compound, space group, case, functional, remark, result
o-HfO2, No. 29, "point defect C_{O}, 4-fold Hf-coordinated O site, mean distance 2.18 Å, total magnetic moment 0 μB for q = +2 and 1 μB for q = +1, metastable configuration for q = +1", DFT-HSE06, it has rearranged away from the named sites, (+2/+1) defect level above the top of the valence band 4.51 eV; (+2/+1) defect level below the bottom of the conduction band 1.58 eV
Ta_W in free-standing monolayer 2H-WS2 under 2% biaxial tensile strain, -, -, dielectric-dependent range-separated hybrid r²SCAN, such values missed their lab check, (0/−1) defect level above the top of the valence band 0.91 eV; (0/−1) defect level below the bottom of the conduction band 1.51 eV; ε(0/-1) − E_vac -5.41 eV
zinc blende GeSi, -, "Vac_{Ge}-Ga_{Si} associate, ordered-alloy cell, N↑ − N↓ equivalent to 1 μB with defect charge 0 and 2 μB with defect charge -1", DFT-r2SCAN, the same atoms are lower as another defect; the spin is unsure; this method missed its lab check, (0/−1) defect level above the top of the valence band 0.27 eV; (0/−1) defect level below the bottom of the conduction band 0.50 eV
HfO4Zr, No. 4, "point defect Pt_{i}, alloy with an ordered atomic arrangement", DFT-HSE06, "a lower state may be missing; spin-orbit coupling matters here, and is left out; less sure for a partly filled d or f shell; the host's gap may be too narrow; this method missed its lab check", (+4/+2) defect level above the top of the valence band 1.70 eV; (+4/+2) defect level below the bottom of the conduction band 4.04 eV; (+2/0) defect level above the top of the valence band 3.11 eV; (+2/0) defect level below the bottom of the conduction band 2.63 eV
ferroelectric orthorhombic O2Zr, -, point defect Fe_{i}, DFT-HSE06, a lower state may be missing; less sure for a partly filled d or f shell; a charge may not be stable; the host's gap may be too narrow; this method missed its lab check, (+1/0) defect level above the top of the valence band 4.40 eV; (+1/0) defect level below the bottom of the conduction band 1.13 eV; (0/−1) defect level above the top of the valence band 4.60 eV; (0/−1) defect level below the bottom of the conduction band 0.93 eV
AlInP2, No. 115, point defect Cr_{In}, DFT-HSE06, less sure for a partly filled d or f shell; this method missed its lab check, (+1/0) defect level above the top of the valence band 0.17 eV; (+1/0) defect level below the bottom of the conduction band 2.10 eV; (0/−1) defect level above the top of the valence band 1.01 eV; (0/−1) defect level below the bottom of the conduction band 1.25 eV
Al4Sb3As, P-43m, "interstitial Ru, an ordered alloy", r²SCAN+rVV10 with HSE06 band edges, "a lower state may be missing; spin-orbit coupling matters here, and is left out; less sure for a partly filled d or f shell; a charge may not be stable", (0/−1) defect level above the top of the valence band 1.40 eV; (0/−1) defect level below the bottom of the conduction band 0.03 eV
AsGeSe, No. 52, point defect Bi_{Se}, r²SCAN+rVV10 with HSE06 band edges, "spin-orbit coupling matters here, and is left out; this method missed its lab check", (+1/0) defect level above the top of the valence band 0.71 eV; (+1/0) defect level below the bottom of the conduction band 1.56 eV; (0/−1) defect level above the top of the valence band 1.47 eV; (0/−1) defect level below the bottom of the conduction band 0.80 eV